{"compound": "Al(C2H5)2Cl* dissociation to Al(C2H5)Cl* + C2H5* on NiAl(100)-Al", "method": "rev-vdW-DF2", "transition-state Al–C bond length for the bond being broken [Å]": 2.41, "magnitude of the TS imaginary frequency with the slab atoms held fixed [1/cm]": 105, "q_Bader(ads) at the TS [e]": -1.16, "ZPE correction to E_a,fwd [eV]": -0.02}
{"compound": "the reaction Al(CH3)2Cl* → Al(CH3)Cl* + CH3* on Al-terminated Al3Ta(110) precovered with 8.6 CH3 per nm²", "system": "1.4 nm² cell", "method": "rev-vdW-DF2", "remark": "the layer has a lower arrangement that the search missed; the layer rearranges into a higher form than its reference, and a lower one may exist", "transition-state Al–C bond length for the bond being broken [Å]": 2.48, "magnitude of the TS imaginary frequency with the slab atoms held fixed [1/cm]": 24, "ZPE correction to E_a,fwd [eV]": 0.06}